First-principles data

transition-state theory on r²SCAN+rVV10 with PBEsol's prefactor run on isolated Ni adatom on Pd(111) at an A step (square microfacet) (remark: this method missed its lab check on barriers; the slab's magnetism may be an artefact; the prefactor is assumed, and may be tenfold off) finished: single-path rate of adatom descent at the step via atomic exchange at 25 °C = 2e+07 s⁻¹, single-path rate of adatom descent at the step via atomic exchange at 100 °C = 2.2e+08 s⁻¹, single-path rate of adatom descent at the step via atomic exchange at 250 °C = 3.3e+09 s⁻¹, single-path rate of adatom descent at the step via atomic exchange at 400 °C = 1.5e+10 s⁻¹